{"compound": "In7N6As", "space_group": "P1", "method": "r2SCAN", "cell length a [Å]": 3.609, "cell length b [Å]": 8.127, "lattice constant c [Å]": 8.949}
{"compound": "Fe3Co5", "space_group": "P4mm, #99", "method": "r2SCAN", "cell length a [Å]": 2.818, "lattice constant c [Å]": 11.36}
{"compound": "Fe2CoGe", "space_group": "F-43m", "system": "Mn substituting for Fe (next to 4 Co and 4 Fe), 1 in 16", "method": "r2SCAN", "cell length a [Å]": 5.694, "average distance from the impurity site to the 8 nearest atoms [Å]": 2.497, "change in average atomic volume [%]": 0.257}
{"compound": "geikielite (MgTiO3)", "space_group": "R-3, #148", "system": "silicon incorporated on the magnesium sublattice, 1 out of 8", "method": "r2SCAN", "cell length a [Å]": 5.030, "lattice constant c [Å]": 13.74, "average distance from the impurity site to the 6 nearest atoms [Å]": 1.838, "change in average atomic volume [%]": -1.895}
{"compound": "LaRhSn2", "space_group": "Cmcm", "method": "r2SCAN", "cell length a [Å]": 4.581, "cell length b [Å]": 18.82, "lattice constant c [Å]": 4.623, "ρ_calc [g/cm^3]": 7.987, "avg. NN distance rNN [Å]": 2.801, "shortest interatomic distance d_min [Å]": 2.547}
{"compound": "CaScB4", "space_group": "P6/mmm, #191", "system": "zirconium incorporated on the scandium sublattice, 1 out of 4", "method": "r2SCAN", "cell length a [Å]": 3.196, "lattice constant c [Å]": 7.540, "average distance from the impurity site to the 12 nearest atoms [Å]": 2.524, "change in average atomic volume [%]": 0.305}
{"compound": "SnBi4S7", "space_group": "P-3m1", "method": "r2SCAN+rVV10", "cell length a [Å]": 4.027, "lattice constant c [Å]": 22.05}
{"compound": "beta-Y2Si2O7", "system": "boron incorporated on the silicon sublattice, 1 out of 6", "method": "HSE06", "cell length a [Å]": 6.802, "cell length b [Å]": 8.989, "lattice constant c [Å]": 4.699, "average distance from the impurity site to the 4 nearest atoms [Å]": 1.489, "change in average atomic volume [%]": -1.652}
{"compound": "WMoSTe3", "space_group": "Cm", "method": "r2SCAN+rVV10", "cell length a [Å]": 6.887, "cell length b [Å]": 27.88, "lattice constant c [Å]": 3.445}
{"compound": "Co2NiAgAl4", "space_group": "C2/m, #12", "system": "zinc incorporated on the cobalt sublattice, 1 out of 8", "method": "r2SCAN", "cell length a [Å]": 6.061, "cell length b [Å]": 11.70, "lattice constant c [Å]": 2.897, "average distance from the impurity site to the 14 nearest atoms [Å]": 2.736, "change in average atomic volume [%]": 2.167}
{"compound": "TiNb2Pt", "space_group": "P4_2/mmc, #131", "method": "r2SCAN", "cell length a [Å]": 5.130, "lattice constant c [Å]": 5.121}
{"compound": "SiO2", "space_group": "C2/c, #15", "system": "iridium incorporated on the silicon sublattice (site 2 of 2), 1 out of 18", "method": "HSE06", "cell length a [Å]": 14.11, "cell length b [Å]": 5.047, "lattice constant c [Å]": 9.001, "average distance from the impurity site to the 4 nearest atoms [Å]": 1.905, "change in average atomic volume [%]": 2.870}
{"compound": "Ag2In", "space_group": "P-62m, #189", "method": "r2SCAN", "cell length a [Å]": 8.121, "lattice constant c [Å]": 2.997}
{"compound": "AgCuAl2", "space_group": "R3m, #160", "method": "r2SCAN", "cell length a [Å]": 8.554, "lattice constant c [Å]": 25.72}
{"compound": "3C-SiC", "system": "bromine incorporated on the carbon sublattice, with 6.25% bromine", "method": "r2SCAN", "cell length a [Å]": 4.424, "average distance from the impurity site to the 4 nearest atoms [Å]": 2.465, "change in average atomic volume [%]": 4.718}
{"compound": "Sc2PTe2", "space_group": "R-3m, #166", "method": "r2SCAN+D3(BJ)", "cell length a [Å]": 3.789, "lattice constant c [Å]": 30.31, "ρ_calc [g/cm^3]": 4.971, "avg. NN distance rNN [Å]": 2.752, "average layer spacing d_avg [Å]": 10.10}